With r2SCAN with half a core hole, we obtain for an O atom (of a hydroxyl; neighbours Ga at 2.04 Å (which has 5 O), Zn at 2.16 Å (5 O), In at 2.18 Å (6 O); H at 1.001 Å; 1.0 Å from the defect) at interstitial H (charge +1; as a hydroxyl; nearest metals Zn at 2.3 Å, Ga at 2.4 Å, Zn at 2.4 Å, In at 2.6 Å and Zn at 2.7 Å) in amorphous InGaZnO4 (cooled at 3 K/ps) (1 eV broadening, energy scale calibrated to ZnO's measured peak) (remark: such values missed their lab check; a learned potential made the glass) an onset of the O K-edge absorption (where the cross-section reaches 0.25 Mb) of 533.91 eV, a centroid of the O K-edge absorption (over 528 to 548 eV) of 540.28 eV, a peak energy of the O K-edge absorption (1st of 3 peaks) of 536.2 eV, a peak energy of the O K-edge absorption (2nd of 3 peaks) of 539.5 eV and a peak energy of the O K-edge absorption (3rd of 3 peaks) of 541.6 eV.
With LAK with a full core hole on r2SCAN geometries, we obtain for an O atom (neighbours Ga at 1.90 Å (which has 3 O), In at 2.15 Å (6 O), In at 2.20 Å (5 O); 3.25 Å from the defect) at an O vacancy (charge 0; the missing O was bonded to 2 Ga and 1 Zn; nearest metals Ga at 1.6 Å, Ga at 1.7 Å, Zn at 2.7 Å, Ga at 3.4 Å and Zn at 3.5 Å) in amorphous indium gallium zinc oxide with an atomic ratio of In:Ga:Zn = 2:3:1 (broadening = 1 eV, energy calibrated to expt. ZnO peak) (remark: such values missed their lab check; a learned potential made the glass) an onset of the O K-edge absorption (where the cross-section reaches 0.25 Mb) of 531.33 eV, a centroid of the O K-edge absorption (over 528 to 548 eV) of 538.18 eV, a peak energy of the O K-edge absorption (1st of 3 peaks) of 533.4 eV, a peak energy of the O K-edge absorption (2nd of 3 peaks) of 536.1 eV and a peak energy of the O K-edge absorption (3rd of 3 peaks) of 542.5 eV.
Calculations on an O atom (neighbours Ga at 1.87 Å (which has 5 O), Zn at 1.93 Å (5 O), In at 2.09 Å (5 O)) in amorphous indium gallium zinc oxide with an atomic ratio of In:Ga:Zn = 3:2:1 (no defects, quench #6, broadening = 1 eV, energy calibrated to expt. ZnO peak) with r2SCAN with a full core hole (remark: such values missed their lab check; a learned potential made the glass) yield an onset of the O K-edge absorption (where the cross-section reaches 0.25 Mb) of 531.90 eV, a centroid of the O K-edge absorption (over 528 to 548 eV) of 538.79 eV, a peak energy of the O K-edge absorption (1st of 3 peaks) of 534.4 eV, a peak energy of the O K-edge absorption (2nd of 3 peaks) of 539.1 eV and a peak energy of the O K-edge absorption (3rd of 3 peaks) of 544.8 eV.
Calculations on the O atom (of those within 4 Å) whose 1s level changes most at an O vacancy (charge +2) in amorphous In-Ga-Zn oxide (In:Ga:Zn = 2:1:1) with r2SCAN with half a core hole (remark: such values missed their lab check; a learned potential made the glass; some sites aren't minima in HSE06; some sites include a lasting rearrangement of the glass) yield an onset of the O K-edge absorption (where the cross-section reaches 0.25 Mb, with 1 eV broadening, calibrated to ZnO's measured peak, mean over 34 sites) of 531.60 eV, an onset of the O K-edge absorption (where the cross-section reaches 0.25 Mb, with 1 eV broadening, calibrated to ZnO's measured peak, lowest of 34 sites) of 530.27 eV, an onset of the O K-edge absorption (where the cross-section reaches 0.25 Mb, with 1 eV broadening, calibrated to ZnO's measured peak, highest of 34 sites) of 532.92 eV, a scatter (1σ) of the onset of the O K-edge absorption (over 34 sites) of 0.53 eV, an onset of the O K-edge absorption (where the cross-section reaches 0.25 Mb, with 1 eV broadening, calibrated to ZnO's measured peak, mean over the 4 sites where it's bonded to 2 In and 1 Ga) of 531.67 eV and an onset of the O K-edge absorption (where the cross-section reaches 0.25 Mb, with 1 eV broadening, calibrated to ZnO's measured peak, mean over the 4 sites where it's bonded to 2 In, 1 Ga and 1 Zn) of 531.78 eV.